Calculated properties

Task: estimate the transition-state theory on rev-vdW-DF2//r2SCAN+rVV10 result for the reaction O-Zr(C5H5)(NMe2)2* + H → O-Zr(C5H5)(NMe2)* + HNMe2 (ligand's removal by a hydrogen atom; following O-H* + ZrCp(NMe2)3 → O-Zr(C5H5)(NMe2)2* + HNMe2; the grafted Zr is bonded to one O of the surface) on hydroxylated α-cristobalite SiO2(101) with 4.9 single silanols per nm² (1.63 nm² surface cell) (remark: not checked against measurements; the surface has already gained unpaired spins).
Answer: log10 k_ads→TS (k in s⁻¹) at 100 °C 11.4, log10 k_ads→TS (k in s⁻¹) at 200 °C 11.8, log10 k_ads→TS (k in s⁻¹) at 300 °C 12.0 and log10 k_ads→TS (k in s⁻¹) at 400 °C 12.2

Q: What does transition-state theory on r2SCAN+rVV10 give for the reaction SiH2Cl2(g) → SiHCl2* + H* (dissociative adsorption) at two bonded surface atoms (bare Ge and bare Ge) on otherwise H-saturated Si(110) (1.25 nm² surface cell) (remark: this method missed its lab check on barriers)?
A: The log10 k_ads→TS (k in s⁻¹) at 800 °C is 8.8 and the log10 k_ads→TS (k in s⁻¹) at 1000 °C is 9.2.

Q: What does transition-state theory on HSE06-D3(BJ)//r2SCAN+rVV10 give for the reaction SiH3CH3(g) → SiH2CH3* + H* (dissociative adsorption) at two neighbouring top atoms (bare Si and bare Si) on otherwise H-covered Si(111) (1.15 nm² cell) (remark: r2SCAN+rVV10 missed its lab check on barriers)?
A: The log10 k_ads→TS (k in s⁻¹) at 800 °C is 11.1 and the log10 k_ads→TS (k in s⁻¹) at 1000 °C is 11.3.